Calculated properties

Ag3AsS4 (space group I-42m, No. 121) by r2SCAN+rVV10 => E_f -0.12 eV atom⁻¹
Zr2Fe3Si4 (space group Cmce) by r2SCAN meta-GGA => E_f -0.56 eV atom⁻¹
KHCO3 (space group P-1, No. 2) by r2SCAN+rVV10 => E_f -1.66 eV atom⁻¹
YbMn2Sb2 (space group P-3m1, No. 164) by r2SCAN meta-GGA => E_f -0.63 eV atom⁻¹
Sc2Co4BeSi (space group R-3m, No. 166) by DFT (PBE) => E_f -0.40 eV atom⁻¹
Pa4C3 (space group R-3m, No. 166) by r2SCAN meta-GGA => E_f -0.45 eV atom⁻¹
RbNbOF4 (space group C2, No. 5) by r2SCAN meta-GGA => E_f -3.29 eV atom⁻¹
MgAu4As2 (space group R-3m) by r2SCAN meta-GGA => E_f -0.09 eV atom⁻¹
Y3Pt4Al7 (space group Immm) by r2SCAN meta-GGA => E_f -1.07 eV atom⁻¹
Mn5FeC3 (space group Cm, No. 8) by r2SCAN meta-GGA => E_f -0.02 eV atom⁻¹
HfV2S4 (space group Pmna) by r2SCAN meta-GGA => E_f -1.51 eV atom⁻¹
antiperovskite SrPt3P by r2SCAN meta-GGA => E_f -0.94 eV atom⁻¹
HgSeS2 (space group C2/c, No. 15) by r2SCAN meta-GGA => E_f -0.04 eV atom⁻¹
CsIO4 (space group I41/amd) by r2SCAN meta-GGA => E_f -0.74 eV atom⁻¹
Na2MgSi (space group P6_3/mmc, No. 194) by r2SCAN meta-GGA => E_f -0.09 eV atom⁻¹
PbLa2CoO6 (space group P21/c) by r2SCAN meta-GGA => E_f -2.40 eV atom⁻¹
TiCuSi (space group P-62m) by r2SCAN meta-GGA => E_f -0.55 eV atom⁻¹
Ti2CN (space group R-3m, No. 166) by r2SCAN meta-GGA => E_f -1.50 eV atom⁻¹
MgNbO3 (space group R32, No. 155) by r2SCAN meta-GGA => E_f -2.82 eV atom⁻¹
Rb2CuSb (space group Cmcm, No. 63) by DFT (PBE) => E_f -0.29 eV atom⁻¹
HoTeF (space group R-3m, No. 166) by r2SCAN+rVV10 => E_f -2.71 eV atom⁻¹
LiZnMn2S4 (space group Pc, No. 7) by r2SCAN meta-GGA => E_f -1.03 eV atom⁻¹
NbFeGe (space group P-62m, No. 189) by DFT (PBE) => E_f -0.37 eV atom⁻¹
RbFe2Cl2F5 (space group Cmcm, No. 63) by r2SCAN+rVV10 => E_f -2.34 eV atom⁻¹
SrGaSiH (space group P-3m1, No. 164) by r2SCAN meta-GGA => E_f -0.50 eV atom⁻¹
Cu2HgSnTe4 (space group I-42m) by r2SCAN meta-GGA => E_f -0.19 eV atom⁻¹
BiNiO3 (space group P2_1/c, No. 14) by r2SCAN+rVV10 => E_f -1.22 eV atom⁻¹
(ClO2F)2(Cl2)(ClF3)2 (space group P-1) by r2SCAN+rVV10 => E_f -0.47 eV atom⁻¹
NaMnCrO4 (space group Imma) by DFT (PBE) => E_f -1.83 eV atom⁻¹
Ca2Au3Zn14 (space group R3m, No. 160) by r2SCAN meta-GGA => E_f -0.30 eV atom⁻¹
spinel Cu2GeO4 by DFT (PBEsol) => E_f -1.00 eV atom⁻¹
ScCo3C (space group P6_3/mmc, No. 194) by r2SCAN meta-GGA => E_f -0.07 eV atom⁻¹